DFT results

With r²SCAN+U, we obtain for Cs2KCrF6 [Fm-3m] an electron density of states mass of 5.3 m_e, an effective density of conduction states at 300 K of 3.1e+20 per cm³, a distance to the next conduction band of its spin of 0.04 eV, a distance to the conduction bottom of the other spin of 0.84 eV, a hole density of states mass of 44 m_e and an effective density of valence states at 300 K of 7.3e+21 per cm³.
Calculations on C₁₁H₁₄BrNO₂ [#2] with r²SCAN+rVV10 yield an electron density of states mass of 14 m_e, an effective density of conduction states at 300 K of 1.3e+21 per cm³, a distance to the next conduction band of 0.00 eV, a hole mass of 6.6 m_e, a hole density of states mass of 6.9 m_e and an effective density of valence states at 300 K of 4.5e+20 per cm³.
Calculations on TlAgCoCl₄ [#82] with r²SCAN+U+rVV10 yield an electron density of states mass of 15 m_e, an effective density of conduction states at 300 K of 1.4e+21 per cm³, a distance to the next conduction band of its spin of 0.00 eV, a distance to the conduction bottom of the other spin of 1.36 eV, a hole mass of 3.3 m_e and a hole density of states mass of 2.1 m_e.
With r²SCAN+rVV10, we obtain for Rb₂AuBr₂Cl₂ [#2] an electron density of states mass of 12 m_e, an effective density of conduction states at 300 K of 1.1e+21 per cm³, a distance to the next conduction band of its spin of 1.94 eV, a hole mass of 6.9 m_e, a hole density of states mass of 14 m_e and an effective density of valence states at 300 K of 1.3e+21 per cm³.
Calculations on Fr₂FeF₆ [#139] with r²SCAN+U yield an electron density of states mass of 4.2 m_e, an effective density of conduction states at 300 K of 2.2e+20 per cm³, a distance to the conduction bottom of the other spin of 1.79 eV, a hole mass of 32 m_e, a hole density of states mass of 14 m_e and an effective density of valence states at 300 K of 1.3e+21 per cm³.
With r²SCAN+rVV10, we obtain for Ba₂MgAs₂ [#14] an electron density of states mass of 1.4 m_e, an effective density of conduction states at 300 K of 4.2e+19 per cm³, a distance to the next conduction band of 0.07 eV, a hole mass of 1.6 m_e, a hole density of states mass of 5.4 m_e and an effective density of valence states at 300 K of 3.2e+20 per cm³.
With r²SCAN, we obtain for Cs₂OsH₇ [#15] an electron density of states mass of 10 m_e, an effective density of conduction states at 300 K of 8.1e+20 per cm³, a distance to the next conduction band of its spin of 0.00 eV, a hole mass of 33 m_e, a hole density of states mass of 13 m_e and an effective density of valence states at 300 K of 1.2e+21 per cm³.
Calculations on Na₂LiAlSb₂ [#72] with r²SCAN+rVV10 yield an electron density of states mass of 0.91 m_e, an effective density of conduction states at 300 K of 2.2e+19 per cm³, a distance to the next conduction band of 0.79 eV, a hole mass of 0.51 m_e, a hole density of states mass of 1.6 m_e and an effective density of valence states at 300 K of 5.2e+19 per cm³.
Calculations on BaVF₇ [#11] with r²SCAN yield an electron density of states mass of 23 m_e, an effective density of conduction states at 300 K of 2.7e+21 per cm³, a distance to the next conduction band of 0.00 eV, a hole mass of 9.6 m_e, a hole density of states mass of 8.3 m_e and an effective density of valence states at 300 K of 6e+20 per cm³.
With r²SCAN, we obtain for Rb₂UO₂F₄ [#12] an electron density of states mass of 34 m_e, an effective density of conduction states at 300 K of 5.1e+21 per cm³, a distance to the next conduction band of 0.31 eV, a hole mass of 22 m_e, a hole density of states mass of 15 m_e and an effective density of valence states at 300 K of 1.5e+21 per cm³.
With r²SCAN+rVV10, we obtain for C₅H₁₁Cl₂N₃ [#4] an electron density of states mass of 5.3 m_e, an effective density of conduction states at 300 K of 3.1e+20 per cm³, a distance to the next conduction band of 0.00 eV, a hole mass of 9.0 m_e, a hole density of states mass of 13 m_e and an effective density of valence states at 300 K of 1.2e+21 per cm³.
With r²SCAN+rVV10, we obtain for C10H24AlNO [P-1] an electron density of states mass of 2.6 m_e, an effective density of conduction states at 300 K of 1.1e+20 per cm³, a distance to the next conduction band of 0.08 eV, a hole mass of 3.1 m_e, a hole density of states mass of 5.4 m_e and an effective density of valence states at 300 K of 3.1e+20 per cm³.
Calculations on K₄Cr₂O₇ [#5] with r²SCAN+U yield an electron density of states mass of 15 m_e, an effective density of conduction states at 300 K of 1.5e+21 per cm³, a distance to the next conduction band of its spin of 0.00 eV, a distance to the conduction bottom of the other spin of 0.81 eV, a hole mass of 7.1 m_e and a hole density of states mass of 4.2 m_e.
With r²SCAN+U, we obtain for VP₃O₉ [#9] an electron density of states mass of 11 m_e, an effective density of conduction states at 300 K of 8.7e+20 per cm³, a distance to the next conduction band of its spin of 0.00 eV, a distance to the conduction bottom of the other spin of 1.24 eV, a hole mass of 12 m_e and a hole density of states mass of 11 m_e.
With r²SCAN, we obtain for Sr₂MgGe₂O₇ melilite an electron density of states mass of 0.43 m_e, an effective density of conduction states at 300 K of 7e+18 per cm³, a distance to the next conduction band of 1.96 eV, a hole mass of 9.2 m_e, a hole density of states mass of 19 m_e and an effective density of valence states at 300 K of 2.1e+21 per cm³.
Calculations on CsCr(CO₃)₂ [#148] with r²SCAN+U yield an electron density of states mass of 6.7 m_e, an effective density of conduction states at 300 K of 4.4e+20 per cm³, a distance to the next conduction band of its spin of 0.37 eV, a distance to the conduction bottom of the other spin of 0.70 eV, a hole mass of 6.3 m_e and a hole density of states mass of 13 m_e.